First-principles data

In2Al5GaP6Sb2 (Cm)
functional: r2SCAN
me*: 0.21 m_e

NiAgCu2(11-20) surface (#160), slab thickness = 5.3 Å
functional: HISS
remark: doubtful
electron spin polarization in an energy window around EF: -1.42 %

YSc3Si6Ge6 (#8)
functional: PBEsol
E_f: -0.5 eV atom⁻¹

InAl3P3Sb (#6)
functional: r2SCAN
mean Al–neighbor distance (4 nearest neighbors): 2.466 angstrom

TiNiSi-type MnCoGe(010) surface, slab thickness = 3.7 Å
functional: LDA
net magnetization: 1.7 μ_B/atom

In2Ga6Se7S (#156)
functional: r2SCAN
calculated widest DOS gap near the Fermi level EF: 1.180 eV
calculated highest occupied to lowest unoccupied eigenvalue gap: 1.180 eV

V2W (#227), neutral Vac_W defect, W-rich environment, 24 atoms per supercell
functional: r2SCAN
defect formation energy: 6.0 eV

RaSb2O6 (#162), Ge_Sb defect, substituted fraction x = 1/12
functional: r2SCAN
a-axis length: 5.322 angstrom
length of lattice vector c: 5.966 angstrom
average of the 6 shortest interatomic distances from the doping site: 1.904 angstrom
atomic volume change ΔΩ/Ω0: -1.044 %

Ba2Ag3In6 (P-62m), (10-10) surface, 22.3 Å film
functional: PBEsol
remark: doubtful
DOS near EF (about ±0.2 eV): 0.425 states/eV per atom

In8N3As5 (I-4m2), Sb substituting for As (site 2 of 2), 1 in 10
functional: r2SCAN+SOC
remark: doubtful: it includes the strain energy of another functional's geometry
substitution energy: 1.0 eV

CaPdZnGa(11-20) surface (#160), slab thickness = 4.3 Å
functional: HSE06
remark: doubtful
E_vac − EF: 3.8 eV

TiAl2 (#141), Au_Al defect (next to 8 Al and 4 Ti), substituted fraction x = 1/16
functional: HSE06
remark: doubtful: it includes the strain energy of another functional's geometry
substitution energy: -0.3 eV

NaBa4CuC2O10 (#121), neutral V_Ba defect, 36-atom cell, chemical potentials of the pure elements
functional: r2SCAN
defect formation energy: 8.1 eV

CdI2-type palladium ditelluride, Ge_Pd defect, substituted fraction x = 1/9
functional: HSE06
remark: doubtful
DOS near EF (about ±0.4 eV): 0.353 states/eV per atom

LaPd5P (#123), Se_P defect, substituted fraction x = 1/4
functional: vdW-DF3-opt1
substitution energy: 1.1 eV

SnHgSe2 (#160)
functional: r2SCAN+D3(BJ)
calculated Eg^dir: 0.545 eV

HgTeCl (#2), freestanding sheet, 1 layer thick
functional: r2SCAN+D3(BJ)+SOC
me*: 0.50 m_e

Pt5SiBi (P4/mmm), neutral Bi-on-Pt antisite (11-fold site), 28-atom cell, from the pure elements
functional: HSE06
remark: doubtful: it includes the strain energy of another functional's geometry
defect formation energy: 2.3 eV

InAl2N3 (#44), neutral V_N defect (next to 2 Al), periodic cell with 54 atoms
functional: vdW-DF2
net spin magnetisation per cell: 1 μ_B
maximum site-projected spin moment: 0.048 μ_B

Ag4CuIn (P4/mmm)
functional: r2SCAN
remark: doubtful
DOS near EF (about ±0.4 eV): 0.295 states/eV per atom

GdCo3Ga2 (P6/mmm), neutral Gd vacancy (6-fold site), 36-atom cell, from the pure elements
functional: r2SCAN
remark: doubtful
defect formation energy: 2.4 eV

Sr2PdAl (#160)
functional: HSE06
DOS near EF (about ±0.4 eV): 0.748 states/eV per atom

NaGaSe2 (I-42d)
functional: SOGGA
hole eff. mass (directional harmonic avg.): 0.433 m_e
C11: 66.84 GPa
C12: 26.08 GPa
C13: 25.76 GPa
C33: 23.61 GPa
C44: 15.84 GPa

TaPd3 (#11), Ni_Pd defect (site 4 of 4), substituted fraction x = 1/24
functional: WC
remark: doubtful: it includes the strain energy of another functional's geometry
substitution energy: 0.4 eV